Computed values

[r2SCAN+rVV10 shifted to the HSE06 gap] RbHg5Br11 [C2/m]: real part of the refractive index at 589 nm with the electric field 4° off the a axis = 1.98, refractive index for 589 nm light polarised parallel to the b-axis = 2.00, refractive index at 589 nm nearly normal to the ab plane = 2.36
[r2SCAN shifted to the HSE06 gap] monoclinic Li₅RhO₄ [P2/m]: principal refractive index at 589 nm (axis inclined 42° to c) = 2.01, real part of the refractive index at 589 nm with the electric field 43° off the a axis = 2.07, refractive index for 589 nm light polarised parallel to the b-axis = 2.12
[r2SCAN shifted to the HSE06 gap] ZnSn(SO4)2 [R-3]: refractive index perpendicular to the c axis at 589 nm = 1.89, n (E ∥ c, λ = 589 nm) = 1.86
[r2SCAN+rVV10 shifted to the HSE06 gap] triclinic RbCuScBr₆ [P1]: principal refractive index at 589 nm (axis inclined 12° to c) = 2.15, refractive index at 589 nm for light polarized at 39° to b = 2.47, real part of the refractive index at 589 nm with the electric field 16° off the a axis = 2.98
[r2SCAN shifted to the HSE06 gap] monoclinic ordered Na₀.₂₅Li₀.₇₅VO₃ [C2]: principal refractive index at 589 nm (axis inclined 9° to c) = 1.94, refractive index for 589 nm light polarised parallel to the b-axis = 2.06, n(589 nm) nearly ⊥ bc = 2.08
[r2SCAN shifted to the HSE06 gap] monoclinic LiLaNpO₅ [C2/c]: real part of the refractive index at 589 nm with the electric field 58° off the a axis = 1.94, refractive index for 589 nm light polarised parallel to the b-axis = 2.05, principal refractive index at 589 nm (axis inclined 31° to c) = 2.11
[r2SCAN+U shifted to the HSE06 gap] triclinic MgMnB₂O₅ [P1̄]: real part of the refractive index at 589 nm with the electric field 34° off the a axis = 1.66, refractive index at 589 nm for light polarized at 39° to b = 1.72, principal refractive index at 589 nm (axis inclined 43° to c) = 1.74
[r2SCAN+U shifted to the HSE06 gap] triclinic Co₂Mn₃Sn(PO₄)₆ [P1]: refractive index at 589 nm nearly normal to the ab plane = 1.84, real part of the refractive index at 589 nm with the electric field 48° off the a axis = 1.88, refractive index at 589 nm for light polarized at 18° to b = 1.90
[r2SCAN+rVV10 shifted to the HSE06 gap] orthorhombic LaPTe [Pnma]: refractive index for 589 nm light polarised parallel to the a-axis = 3.74, refractive index for 589 nm light polarised parallel to the b-axis = 3.81, n (E ∥ c, λ = 589 nm) = 3.50
[r2SCAN+U shifted to the HSE06 gap] MnCO3 [P2/c]: principal refractive index at 589 nm (axis inclined 30° to c) = 1.61, refractive index for 589 nm light polarised parallel to the b-axis = 1.81, real part of the refractive index at 589 nm with the electric field 46° off the a axis = 1.84; vs experiment: MnCO3 (rhodochrosite, R-3c): refractive index = 1.816 (at 589 nm, in the basal plane)
[r2SCAN+U+rVV10 shifted to the HSE06 gap] rhombohedral Na₂TlMnCl₆ [R3]: refractive index perpendicular to the c axis at 589 nm = 2.06, n (E ∥ c, λ = 589 nm) = 2.11
[r2SCAN+rVV10 shifted to the HSE06 gap] triclinic (NH₄)₂PO₂NH₂S [P1̄]: refractive index at 589 nm for light polarized at 31° to b = 1.65, principal refractive index at 589 nm (axis inclined 50° to c) = 1.65, real part of the refractive index at 589 nm with the electric field 42° off the a axis = 1.74
[r2SCAN shifted to the HSE06 gap] tetragonal Hf₂Ni₂AlSb [I4̄2d]: refractive index perpendicular to the c axis at 589 nm = 4.45, n (E ∥ c, λ = 589 nm) = 4.83
[r2SCAN shifted to the HSE06 gap] orthorhombic Pb₂Pa₂O₇ [Cmmm]: refractive index for 589 nm light polarised parallel to the a-axis = 2.45, refractive index for 589 nm light polarised parallel to the b-axis = 2.30, n (E ∥ c, λ = 589 nm) = 2.32
[r2SCAN shifted to the HSE06 gap with spin–orbit coupling] orthorhombic lutetium sesquitelluride (Lu₂Te₃) [Fddd]: refractive index for 589 nm light polarised parallel to the a-axis = 3.75, refractive index for 589 nm light polarised parallel to the b-axis = 3.74, n (E ∥ c, λ = 589 nm) = 3.75
[r2SCAN shifted to the HSE06 gap] rhombohedral LaZnSbO [R3̄m]: refractive index perpendicular to the c axis at 589 nm = 3.74, n (E ∥ c, λ = 589 nm) = 3.93